First-principles data

When the gas-phase protolysis TaH2(NH2)Cp2 + NH3 → TaH(NH2)2Cp2 + H2 is calculated with ωB97X-D3(BJ), the Ta-H distance (reacting bond in the first reactant) is 1.76 Å, the Ta-H Mayer bond order (reacting bond in the first reactant) is 0.89, the Hirshfeld charge on the Ta in the first reactant is 0.39 e, the H-N distance (reacting bond in the second reactant) is 1.01 Å and the H-N Mayer bond order (reacting bond in the second reactant) is 1.00.